First-principles data

MACE-MPA-0 (machine-learned potential) run on Heusler ScNi2Ga, neutral Ni antisite on the Sc site, 32-atom cell, from the pure elements finished: defect formation enthalpy ΔHf = 1.56 eV
HISS run on Ru3Co2Ni2 (space group Cm, No. 8), (010) facet, 6.4 Å film (remark: doubtful: it includes the strain energy of another functional's geometry) finished: surface energy σ = 2.09 J m-2
GGA-PBEsol run on MgHgTe2 (space group I-42d), (110) surface, 9.1 Å film finished: ionization energy = 5.40 eV
PBEsol+DMFT run on Co3Al (space group Fm-3m), Cu substituting for Co (next to 4 Al and 4 Co), 1 in 24 finished: maximum PM-phase persistent d-shell moment = 1.580 μB, largest unscreened (instantaneous) d-shell local moment = 1.862 μB
SCAN+rVV10 run on La2Au3Ga5 (space group P-4m2, No. 115), neutral La antisite on the Ga site (site 1 of 4), 30-atom cell finished: near-Fermi-level density of states (DOS, window half-width ≈ 0.4 eV) = 0.424 states/eV per atom
r²SCAN run on TaRuFeAl (space group F-43m), Mn substituting for Fe, 1 in 8 finished: unit cell dimension a = 6.028 Å, mean distance between the dopant and its 8 nearest neighbours = 2.610 Å, ΔV_atom/V_atom = 0.231 %
HSE run on rhombohedral double perovskite Ba2BiTaO6, substitutional Na on the Ba site, 1 in 6 (remark: doubtful: it includes the strain energy of another functional's geometry) finished: ΔE_sub = 4.06 eV
PBE0 run on Zn2Sn2P3Sb (space group C2, No. 5), neutral vacancy on the Zn sublattice, 32-atom cell finished: calculated largest spacing between adjacent energy levels near the Fermi level = 1.144 eV, calculated E_gap (HOMO-LUMO) = 1.144 eV
GGA-PBEsol run on ordered Zr3In0.5Al0.5 (space group Pm-3, No. 200), substitutional Ge on the Al site, 1 in 4 finished: near-Fermi-level density of states (DOS, window half-width ≈ 0.4 eV) = 1.119 states/eV per atom
GGA-PBEsol run on ZrCo3Ni3Si6 (space group Cmm2, No. 35) finished: net magnetization = 0.03 Bohr magnetons per atom
r²SCAN run on Ti3AgS6 (space group P-31c, No. 163), neutral Ag antisite on the Ti site (site 1 of 2), 40-atom cell, from the pure elements finished: defect formation enthalpy ΔHf = 5.63 eV
GGA-PBEsol run on La2AuGa7 (space group P-4m2, No. 115), neutral Ga antisite on the La site, 30-atom cell, from the pure elements finished: defect formation enthalpy ΔHf = 3.44 eV
DFT-LDA run on ordered HfAs0.5P0.5 (space group R3m, No. 160) finished: near-Fermi-level density of states (DOS, window half-width ≈ 0.2 eV) = 0.152 states/eV per atom, average electron speed at the Fermi level = 3.739 10⁵ m/s
HSE run on InGaAl8As4Sb6 (space group Pm, No. 6) finished: median of the optical transition energies = 4.431 eV
GGA-PBEsol run on Hf3Ti5Si8 (space group Pm), Sb substituting for Si (site 4 of 8), 1 in 16 finished: near-Fermi-level density of states (DOS, window half-width ≈ 0.4 eV) = 0.397 states/eV per atom
DFT-LDA run on NbTiS2Se2 (space group C2/m) finished: V/N = 18.6 Å³ per atom
GGA-PBEsol run on LaCuGa (space group P-62m) (remark: without LO-TO splitting) finished: highest-frequency Γ mode without LO–TO splitting = 176 1/cm
HSE run on Ta8RuAlC6 (space group P-6m2, No. 187) finished: near-Fermi-level density of states (DOS, window half-width ≈ 0.4 eV) = 0.300 states/eV per atom
PET-MAD-S 1.6 (machine-learned potential) run on AgSn2TeSe3 (space group R-3m, No. 166), neutral Sn antisite on the Se site, 28-atom cell, from the pure elements finished: defect formation enthalpy ΔHf = 0.99 eV
DFT-LDA run on NbMoSe3Te (space group P-3m1, No. 164) finished: near-Fermi-level density of states (DOS, window half-width ≈ 0.4 eV) = 0.454 states/eV per atom
r²SCAN run on Ti2TaNbO8 (space group Immm, No. 71), (001) facet, 10.1 Å film finished: net magnetization = 0.14 Bohr magnetons per atom
HSE03 run on GdTe3 (space group Cmcm, No. 63), nanosheet, 1 layer (remark: doubtful: this k-mesh is coarse for a metal) finished: vacuum work function = 5.04 eV
GGA-PBEsol run on LaYO2 (space group R-3m, No. 166) finished: unit cell dimension a = 3.820 Å, c-axis lattice parameter = 19.30 Å
AM05 run on Rb2SrCaAs2 (space group P-4m2), Si substituting for As, 1 in 8 (remark: doubtful: it includes the strain energy of another functional's geometry) finished: ΔE_sub = 2.74 eV
HSE run on BaMgB2O5 (space group C2), La substituting for Ba, 1 in 6 (remark: doubtful: it includes the strain energy of another functional's geometry) finished: ΔE_sub = 1.81 eV
GGA-PBEsol run on Na2FeGeS4 (space group I-4, No. 82), neutral Na self-interstitial, 32-atom cell finished: total spin moment ms of the cell = 15 μB, largest atomic spin magnetic moment = 2.938 μB
LAK run on ScPtCuSn (space group F-43m, No. 216) finished: V/N = 17.6 Å³ per atom
M05-2X run on HgC4N2H4Br2 (space group C2/m, No. 12), neutral vacancy on the N sublattice, 26-atom cell (remark: doubtful) finished: calculated largest spacing between adjacent energy levels near the Fermi level = 4.702 eV
r2SCAN+SOC run on Ti2C (space group Fd-3m, No. 227), substitutional As on the Ti site, 1 in 32 finished: near-Fermi-level density of states (DOS, window half-width ≈ 0.4 eV) = 0.552 states/eV per atom
WC run on BaSr2Mg3O6 (space group C2) finished: enthalpy of formation = -2.77 eV per atom
TM run on KInS (space group Cmcm, No. 63), (001) facet, 9.0 Å film (remark: doubtful: it includes the strain energy of another functional's geometry) finished: surface energy σ = 0.27 J m-2
GGA-PBEsol run on Sc3SiN, (100) film, about 9 Å thick (on the ordered crystal's own axes), with Ga for the outermost Sc finished: average nearest-neighbor distance ⟨dNN⟩ = 2.276 Å, thickness d from the bottommost to the topmost atom = 8.502 Å, minimum distance d_min from a substitution site to any atom in the rest of the slab = 2.298 Å